thermal ALD of RuAl on Al-terminated RuAl(100) from Ru(tmm)(CO)3, then Al(CH3)2Cl, then H2, doses: 10 Pa for 2 s then 100 Pa for 10 s then 100 Pa for 10 s, with 5 s purges, tmm: trimethylenemethane; a mean-field microkinetic model on optB88-vdW//rev-vdW-DF2 (worse than guessing on published processes) (remark: this model missed its lab check; growth from the precursor alone may be false; the model has no sink for the precursor's carbon, so any that stays limits growth; no growth of RuAl, with solid C favoured; that may be false, as this functional puts deposition too far uphill); net Al growth per cycle (100 °C): 0.00 atoms/nm²; net Ru growth per cycle (100 °C): 0.00 atoms/nm²
thermal ALD of Al3Ti on Al-terminated Al3Ti(110) from TiCpCl3, then Al(CH3CH(CH2)CH3)3, doses: 10 Pa for 2 s then 100 Pa for 10 s, with 5 s purges; a mean-field microkinetic model on RPBE//rev-vdW-DF2 (worse than guessing on published processes) (remark: this model missed its lab check; the model has no sink for the precursor's carbon, so any that stays limits growth; no growth of Al3Ti; that may be false, as this functional puts deposition too far uphill); net Al growth per cycle (100 °C): 0.00 atoms/nm²; net Ti growth per cycle (100 °C): 0.00 atoms/nm²; net Al growth per cycle (200 °C): 0.00 atoms/nm²; net Ti growth per cycle (200 °C): 0.00 atoms/nm²; net Al growth per cycle (300 °C): 0.00 atoms/nm²; net Ti growth per cycle (300 °C): 0.00 atoms/nm²
thermal ALD of Al3Ta on Al-terminated Al3Ta(110) from Ta((CH3)3CN)(N(CH3)2)3, then AlI3, then H2, doses: 10 Pa for 2 s then 100 Pa for 10 s then 100 Pa for 10 s, with 5 s purges; a mean-field microkinetic model on optB88-vdW//rev-vdW-DF2 (worse than guessing on published processes) (remark: this model missed its lab check; growth from the precursor alone may be false; the model has no sink for the precursor's carbon, so any that stays limits growth; some by-products' volatility is assumed; saturation is unsure, as dense layers rebuild the surface; no growth of Al3Ta, with solid TaC favoured; that may be false, as this functional puts deposition too far uphill); net Al growth per cycle (100 °C): 0.00 atoms/nm²; net Ta growth per cycle (100 °C): 0.00 atoms/nm²
thermal ALD of Al3Sc on Al/Sc-terminated Al3Sc(111) from ScCp2Cl, then AlI3, then H2, doses: 10 Pa for 2 s then 100 Pa for 10 s then 100 Pa for 10 s, with 5 s purges; a mean-field microkinetic model on RPBE//rev-vdW-DF2 (worse than guessing on published processes) (remark: this model missed its lab check; the model has no sink for the precursor's carbon, so any that stays limits growth; no growth of Al3Sc; that may be false, as this functional puts deposition too far uphill); net Al growth per cycle (100 °C): -0.12 atoms/nm²; net Sc growth per cycle (100 °C): -0.038 atoms/nm²; net Al growth per cycle (200 °C): -0.19 atoms/nm²; net Sc growth per cycle (200 °C): -0.062 atoms/nm²
thermal ALD of NiAl on Al/Ni-terminated NiAl(110) from Ni(CH2CHCH2)2, then Al(CH3)3, then H2, doses: 10 Pa for 2 s then 100 Pa for 10 s then 100 Pa for 10 s, with 5 s purges; a mean-field microkinetic model on RPBE//rev-vdW-DF2 (worse than guessing on published processes) (remark: this model missed its lab check; growth from the precursor alone may be false; the model has no sink for the precursor's carbon, so any that stays limits growth; no growth of NiAl; that may be false, as this functional puts deposition too far uphill); net Al growth per cycle (100 °C): 0.00 atoms/nm²; net Ni growth per cycle (100 °C): 0.00 atoms/nm²
thermal ALD of RhAl on Al/Rh-terminated RhAl(110) from Rh(acac)3, then Al(C2H5)3, doses: 10 Pa for 2 s then 100 Pa for 10 s, with 5 s purges, acac: acetylacetonate; a mean-field microkinetic model on r2SCAN+rVV10//rev-vdW-DF2 (worse than guessing on published processes) (remark: this model missed its lab check; the model has no sink for the precursor's carbon, so any that stays limits growth; the cycles deposit an excess of the co-reactant's metal, with solid Al2O3 favoured; the co-reactant alone keeps depositing its own metal); net Al growth per cycle (400 °C): 2.6 atoms/nm²; net Rh growth per cycle (400 °C): 0.00 atoms/nm²
thermal ALD of IrAl on Al/Ir-terminated IrAl(110) from Ir(acac)3, then Al(C2H5)3, doses: 10 Pa for 2 s then 100 Pa for 10 s, with 5 s purges, acac: acetylacetonate; a mean-field microkinetic model on optB88-vdW//rev-vdW-DF2 (worse than guessing on published processes) (remark: this model missed its lab check; the model has no sink for the precursor's carbon, so any that stays limits growth; no growth of IrAl, with solid Al2O3 favoured; that may be false, as this functional puts deposition too far uphill; not yet steady); net Al growth per cycle (300 °C): 0.0082 atoms/nm²; net Ir growth per cycle (300 °C): 0.00 atoms/nm²; net Al growth per cycle (400 °C): 0.00 atoms/nm²; net Ir growth per cycle (400 °C): 0.00 atoms/nm²
thermal TiAl ALD with the precursor TiBr4 followed by the co-reactant Al(C2H5)3 on aluminum-terminated γ-phase TiAl(110), doses: 10 Pa for 2 s then 100 Pa for 10 s, with 5 s purges; a mean-field microkinetic model on RPBE//rev-vdW-DF2 (worse than guessing on published processes) (remark: this model missed its lab check; saturation is unsure, as dense layers rebuild the surface; etching; that may be false, as this functional puts deposition too far uphill; the amount may depend on the film's assumed reach; etching may be this functional's error); net Al growth per cycle (200 °C): -4.3 atoms/nm²; net Ti growth per cycle (200 °C): -4.3 atoms/nm²
thermally activated ALD of CoAl on (110)-oriented, Al/Co-terminated CoAl with consecutive Co[MeC(NMe)2]2, AlCl3 and H2 doses in each cycle, doses: 10 Pa for 2 s then 100 Pa for 10 s then 100 Pa for 10 s, with 5 s purges, Me-amd: N,N'-dimethylacetamidinate; a mean-field microkinetic model on rev-vdW-DF2 (worse than guessing on published processes) (remark: this model missed its lab check; the model has no sink for the precursor's carbon, so any that stays limits growth; self-limited growth, off the film's composition); net Al growth per cycle (400 °C): 0.032 atoms/nm²; net Co growth per cycle (400 °C): 5.1 atoms/nm²
thermal ALD of CuAl2 on Al-terminated θ-CuAl2(001) from Cu(P(CH3)3)Cp, then AlH3(N(CH3)3), doses: 10 Pa for 2 s then 100 Pa for 10 s, with 5 s purges; a mean-field microkinetic model on optB88-vdW//rev-vdW-DF2 (worse than guessing on published processes) (remark: this model missed its lab check; the precursor already loosens a ligand as it lands; the model has no sink for the precursor's carbon, so any that stays limits growth; saturation is unsure, as dense layers rebuild the surface; the cycles deposit an excess of the co-reactant's metal, off the film's composition; the amount may depend on the film's assumed reach; the co-reactant alone keeps depositing its own metal); net Al growth per cycle (100 °C): 26000 atoms/nm²; net Cu growth per cycle (100 °C): 24 atoms/nm²; net Al growth per cycle (200 °C): 1.3e+06 atoms/nm²; net Cu growth per cycle (200 °C): 28 atoms/nm²